r2SCAN+rVV10 shifted to the HSE06 gap gives PuK3Sb2Se6 [C2/m] a static index of refraction (electronic only) of 2.69, a high-frequency dielectric constant of 7.25, an index of refraction at 589 nm of 2.98, a birefringence Δn at long wavelengths of 0.293, a birefringence Δn at 589 nm of 0.437 and an E_onset (direct absorption, α = 1/μm) of 2.65 eV. r2SCAN+U shifted to the HSE06 gap predicts that SnMn2Tl3F9 [P-3m1] has a static index of refraction (electronic only) of 1.85, a high-frequency dielectric constant of 3.41, an index of refraction at 589 nm of 1.90, a birefringence Δn at long wavelengths of 0.013, a birefringence Δn at 589 nm of 0.023 and a V_d of 19. r2SCAN+rVV10 shifted to the HSE06 gap gives Cu2GeF8 [C2/m] a static index of refraction (electronic only) of 1.50, a high-frequency dielectric constant of 2.24, an index of refraction at 589 nm of 1.51, a birefringence Δn at long wavelengths of 0.087, a birefringence Δn at 589 nm of 0.093 and a V_d of 68. r2SCAN+rVV10 shifted to the HSE06 gap predicts that In2Cs8O7 [P2_1/c] has a static index of refraction (electronic only) of 1.85, a high-frequency dielectric constant of 3.41, an index of refraction at 589 nm of 1.90, a birefringence Δn at long wavelengths of 0.023, a birefringence Δn at 589 nm of 0.029 and a V_d of 22. r2SCAN+rVV10 shifted to the HSE06 gap predicts that (NH4)2SnP4O13 [P-1] has a static index of refraction (electronic only) of 1.57, a high-frequency dielectric constant of 2.48, an index of refraction at 589 nm of 1.58, a birefringence Δn at long wavelengths of 0.016, a birefringence Δn at 589 nm of 0.017 and a V_d of 74. r2SCAN+rVV10 shifted to the HSE06 gap predicts that HgLi2SI2 [Cmc2_1] has a static index of refraction (electronic only) of 2.04, a high-frequency dielectric constant of 4.16, an index of refraction at 589 nm of 2.12, a birefringence Δn at long wavelengths of 0.196, a birefringence Δn at 589 nm of 0.228 and a V_d of 19. r2SCAN+U shifted to the HSE06 gap gives NiSn3P4O16 [Pm] a static index of refraction (electronic only) of 1.81, a high-frequency dielectric constant of 3.29, an index of refraction at 589 nm of 1.87, a birefringence Δn at long wavelengths of 0.016, a birefringence Δn at 589 nm of 0.035 and an E_onset (direct absorption, α = 1/μm) of 2.85 eV. r2SCAN+rVV10 shifted to the HSE06 gap predicts that Au2Se [Pn-3m] has a static index of refraction (electronic only) of 2.55, a high-frequency dielectric constant of 6.49, an index of refraction at 589 nm of 2.72, a V_d of 12, an E_onset (direct absorption, α = 1/μm) of 3.50 eV and a theoretical absorption onset energy minus bandgap of 0.60 eV.